DFT results

According to r2SCAN+D3(BJ)-ATM, sodium incorporated on the indium sublattice (Na(In)) in GaInO4Zn in R3m (site fraction 1/7) (remark: doubtful: it includes the strain energy of another functional's geometry) has a ΔE_sub of 4.43 eV. At the r2SCAN+SOC level, antimony incorporated on the platinum sublattice (Sb(Pt)) in A15 PtV3 in Pm-3n (site fraction 1/8) (remark: doubtful: it includes the strain energy of another functional's geometry) shows a ΔE_sub of 1.08 eV. According to GGA-PBEsol, carbon incorporated on the phosphorus sublattice (C(P)) (site 1 of 2) in AsGa6P5 in P31m (site fraction 1/15) (remark: doubtful) has a ΔE_sub of 2.59 eV. At the GGA-PBEsol level, silicon incorporated on the copper sublattice (Si(Cu)) in infinite-layer CaCuO2 (site fraction 1/8) shows a ΔE_sub of -4.57 eV. At the SevenNet-l3i5 (machine-learned potential) level, silicon incorporated on the oxygen sublattice (Si(O)) in rocksalt BaO in Fm-3m (site fraction 1/27) shows a ΔE_sub of 7.39 eV. According to r²SCAN, K substituting for Ba in BaTa4O6 in P4/mmm (1 in 4) has a ΔE_sub of 1.44 eV. At the r2SCAN+D3(BJ) level, lutetium incorporated on the hafnium sublattice (Lu(Hf)) (8-fold site) in GeHf3O8 in I-42m (site fraction 1/12) shows a ΔE_sub of 2.63 eV. At the GGA-PBEsol level, germanium incorporated on the indium sublattice (Ge(In)) in In2N3Ti5 in R-3m (site fraction 1/8) shows a ΔE_sub of -0.24 eV.